Calculated properties

With r²SCAN ΔSCF on r²SCAN+rVV10 geometries, we obtain for a surface N atom (bonded to 3 Al, and to Zn of the adsorbate; 1.8 Å below the adsorbate-free surface's top heavy atom) beside the adsorbed product of the step N-H* + ZnEt2 → N-ZnEt* + C2H6 on AlN(10-10) with one NH2 on each surface Al atom and one H on each surface N atom (adsorbed at an areal density of 1.08/nm²) (remark: its lab check passed, but had no case like this; the product may have lower forms) a core-level N 1s binding energy (from the vacuum level of the adsorbate-free surface, calibrated to one measured line) of 400.70 eV, a core-level N 1s binding-energy shift (relative to the substrate's own line) of -0.16 eV, an initial-state part of the N 1s shift (relative to the substrate's own line) of -0.09 eV and a final-state (screening) part of the N 1s shift (relative to the substrate's own line) of -0.07 eV.

With HSE06 ΔSCF on r²SCAN+rVV10 geometries, we obtain for a surface N atom (bonded to 2 H and Si, and to Zr of the adsorbate; 0.1 Å below the adsorbate-free surface's top heavy atom) beside intact adsorbed Zr(NMe2)4 on NH2/H-terminated Si(100)-(2×1) (one of each per dimer, all NH2 on the same side of the dimer row) (adsorbed at an areal density of 0.85/nm²) (remark: its lab check passed, but had no case like this) a core-level N 1s binding energy (from the vacuum level of the adsorbate-free surface, calibrated to one measured line) of 402.81 eV.

With HSE06 ΔSCF on r²SCAN+rVV10 geometries, we obtain for an N atom (in C5H14NOSn; bonded to 2 C and Sn, and to Ga of the surface) of the adsorbed product of the step O-Sn(iPr)(NMe2)2* + H2O → O-Sn(iPr)(NMe2)(OH)* + HNMe2 (earlier: Sn(iPr)(NMe2)3 binds at O-H and loses NMe2 as HNMe2) on amorphous InGaZnO4 with a surface OH density of 6.9 nm⁻² (adsorbed at an areal density of 0.86/nm²) (remark: its lab check passed, but had no case like this; one small patch, and a learned potential made the glass; the surface is metastable, as it has a lower form; the product may have lower forms) a core-level N 1s binding energy (from the vacuum level of the adsorbate-free surface, calibrated to one measured line) of 403.85 eV.

With PBEsol ΔSCF on r²SCAN+rVV10 geometries, we obtain for an N atom (bonded to 2 C and Ta; one of 3 alike) of intact adsorbed Ta(NtBu)(NEt2)3 on amorphous Al2O3 with a surface OH density of 7.2 nm⁻² (adsorbed at an areal density of 0.45/nm²) (remark: its lab check passed, but had no case like this; one small patch, and a learned potential made the glass; the surface is metastable, as it has a lower form; at best metastable, as a reacted form is lower) a core-level N 1s binding energy (from the vacuum level of the adsorbate-free surface, calibrated to one measured line) of 402.34 eV.

With HSE06 ΔSCF on r²SCAN+rVV10 geometries, we obtain for an N atom (bonded to 2 C and Hf, and to Si of the surface; one of 2 alike) of intact adsorbed HfCp(NMe2)3 on β-Si3N4 (0001) surface without adsorbates (adsorbed at an areal density of 0.67/nm²) (remark: its lab check passed, but had no case like this; the surface is metastable, as it has a lower form; partly dissociated, with a bond stretched by over 18%; at best metastable, as a reacted form is lower) a core-level N 1s binding energy (from the vacuum level of the adsorbate-free surface, calibrated to one measured line) of 404.84 eV and a core-level N 1s binding-energy shift (relative to the substrate's own line) of 2.18 eV.

Calculations on a surface N atom (bonded to 5 Ti, and to Mo of the adsorbate; level with the adsorbate-free surface's top heavy atom) beside intact adsorbed MoOCl4 on pristine TiN (100) facet (adsorbed at an areal density of 0.86/nm²) with RPBE ΔSCF on r²SCAN+rVV10 geometries (remark: its lab check passed, but had no case like this; partly dissociated, with a bond stretched by over 18%; may be in another magnetic state) yield a core-level N 1s binding energy (from the Fermi level, calibrated to one measured line) of 397.16 eV and a core-level N 1s binding-energy shift (relative to the substrate's own line) of -0.06 eV.

Calculations on an N atom (in C3CoNO4; bonded to O and Co, and to Ir of the surface) of reacted Co(CO)3(NO) (split into C2CoNO3 (on Ir) and CO (on Ir and O)) on Ir(111), with a quarter layer of O in fcc hollows (2×2) (coverage 0.98 per nm²) with PBEsol ΔSCF on r²SCAN+rVV10 geometries (remark: its lab check passed, but had no case like this; other products may be lower) yield a core-level N 1s binding energy (from the Fermi level, calibrated to one measured line) of 400.23 eV.

With HSE06 ΔSCF on r²SCAN+rVV10 geometries, we obtain for a surface N atom (bonded to 3 Ga, and to S of the adsorbate; 0.1 Å above the adsorbate-free surface's top heavy atom) beside reacted SF6 (split into F3S (on N), F (on N) and 2 × F (on Ga)) on bare GaN(10-10) (coverage 1.01 per nm²) (remark: its lab check passed, but had no case like this; other products may be lower) a core-level N 1s binding energy (from the vacuum level of the adsorbate-free surface, calibrated to one measured line) of 402.47 eV and a core-level N 1s binding-energy shift (relative to the substrate's own line) of 0.68 eV.

With r²SCAN ΔSCF on r²SCAN+rVV10 geometries, we obtain for an N atom (in C8H24N4Ta; bonded to 2 C and Ta; N-C 1.45 Å, N-Ta 1.97 Å; one of 3 alike) of the adsorbed product of the step Ge-H* + Ta(NMe2)5 → Ge-Ta(NMe2)4* + HNMe2 on Ge(100)-(2×1):H with H–Ge–Ge–H dimers (adsorbed at an areal density of 0.78/nm²) (remark: its lab check passed, but had no case like this; the product may have lower forms) a core-level N 1s binding energy (from the vacuum level of the adsorbate-free surface, calibrated to one measured line) of 403.31 eV.

With r²SCAN ΔSCF on r²SCAN+rVV10 geometries, we obtain for an N atom (in a molecule with no bond to the surface; bonded to H and 2 C) of intact adsorbed pyrrole on amorphous HfO2 with a surface OH density of 6.7 nm⁻² (adsorbed at an areal density of 0.84/nm²) (remark: its lab check passed, but had no case like this; one small patch, and a learned potential made the glass) a core-level N 1s binding energy (from the vacuum level of the adsorbate-free surface, calibrated to one measured line) of 405.23 eV.

Calculations on a surface N atom (bonded to 4 Ta, and to B of the adsorbate; 0.3 Å above the adsorbate-free surface's top heavy atom) beside intact adsorbed BF3 on distorted, bare (100) slab of cubic TaN (adsorbed at an areal density of 0.65/nm²) with r²SCAN ΔSCF on r²SCAN+rVV10 geometries (remark: its lab check passed, but had no case like this; the thin slab distorts; the surface is metastable, as it has a lower form; the slab is probably too thin, so it may be 0.4 eV off) yield a core-level N 1s binding energy (from the Fermi level, calibrated to one measured line) of 397.79 eV, a core-level N 1s binding-energy shift (relative to the substrate's own line) of -0.64 eV, an initial-state part of the N 1s shift (relative to the substrate's own line) of -1.02 eV and a final-state (screening) part of the N 1s shift (relative to the substrate's own line) of 0.38 eV.

With PBEsol ΔSCF on r²SCAN+rVV10 geometries, we obtain for an N atom (bonded to 2 C and Si) of intact adsorbed SiH2(NEt2)2 on dried amorphous SiO2, with strained, exposed Si and 1.4 free OH per nm² (coverage 0.69 per nm²) (remark: its lab check passed, but had no case like this; one small patch, and a learned potential made the glass; the surface is metastable, as it has a lower form; at best metastable, as a reacted form is lower) a core-level N 1s binding energy (from the vacuum level of the adsorbate-free surface, calibrated to one measured line) of 404.76 eV.